Task: estimate the r²SCAN+U result for the (001) facet of CuFeO(PO4) (No. 62).
Answer: surface energy γ 0.70 J m-2

Q: What does DFT (r2SCAN) give for Hf2TiN(10-11) (No. 194)?
A: The surface energy γ is 2.06 J m-2.

Task: estimate the DFT (r2SCAN) result for ZrCuSn(013) (No. 62).
Answer: surface energy γ 1.52 J m-2

Task: estimate the DFT (r2SCAN) result for BaPd5(20-21) (No. 191).
Answer: surface energy γ 1.25 J m-2

Q: What does DFT (r2SCAN) give for the (100) surface of SrCu9Si4 (I4/mcm)?
A: The surface energy γ is 1.52 J m-2.

Q: What does r²SCAN+rVV10 give for KTe2F9(100) (No. 2)?
A: The surface energy γ is 0.26 J m-2.

Q: What does r²SCAN+rVV10 give for mullite-type YMn2O5(100)?
A: The surface energy γ is 1.44 J m-2.

Q: What does DFT (r2SCAN) give for Hf7RuO16(010) (No. 1) (remark: may be polar)?
A: The surface energy γ is 1.37 J m-2.

Task: estimate the DFT (r2SCAN) result for ordered Mn5Ge1.5Si1.5(10-10) (No. 189).
Answer: surface energy γ 1.63 J m-2

Q: What does r²SCAN+rVV10 give for AgZnGaS3(51-2) (No. 8)?
A: The surface energy γ is 0.63 J m-2.

Q: What does DFT (r2SCAN) give for FeAlO3(0001) (No. 148)?
A: The surface energy γ is 1.26 J m-2.

Task: estimate the DFT (r2SCAN) result for Zn17CrW18N36(100) (No. 12).
Answer: surface energy γ 2.30 J m-2

Q: What does DFT (r2SCAN) give for Ca2Ni3O8(201) (No. 12) (no spin)?
A: The surface energy γ is 1.55 J m-2.

Q: What does r²SCAN+rVV10 give for W(N3)6(12-30) (No. 147) (remark: perhaps lowered by a distortion)?
A: The surface energy γ is 0.12 J m-2.

Q: What does DFT (r2SCAN) give for Ca3Cu8Sn4(11-20) (No. 186)?
A: The surface energy γ is 1.02 J m-2.

Q: What does DFT (r2SCAN) give for Sr9Ca17BeO27(10-14) (No. 160)?
A: The surface energy γ is 1.18 J m-2.